DFT results

clean h-La₂O₃(0001) surface, ordered monolayer of the alcohol C10H5F17O (R-OH → RO* + H*, R = 1H,1H,2H,2H-perfluorodecyl, H* on a surface anion), 2.99 molecules/nm², 2 per cell; rev-vdW-DF2 (remark: this kind of calculation missed its lab check; includes a rearrangement of the surface); monolayer thickness (from the uncoated surface's top atom to the molecules', not counting H): 11.7 Å
bare Au(111), ordered monolayer of the carboxylic acid C12H25NO2 (R-COOH → RCOO* + ½ H2, R = 11-aminoundecyl), 5.49 molecules per nm², 2 per cell; rev-vdW-DF2 (remark: this kind of calculation missed its lab check; without the herringbone reconstruction); monolayer thickness (from the uncoated surface's top atom to the molecules', not counting H): 16.0 Å
bare (100)-oriented copper surface, ordered monolayer of the phosphonic acid C11H26NO3P (R-PO(OH)2 → RPO3H* + ½ H2, R = 11-aminoundecyl), 5.26 molecules/nm², 2 per cell; rev-vdW-DF2 (remark: this kind of calculation missed its lab check; a proton has passed between the heads, so the equation gives their average form); monolayer thickness (from the uncoated surface's top atom to the molecules', not counting H): 17.0 Å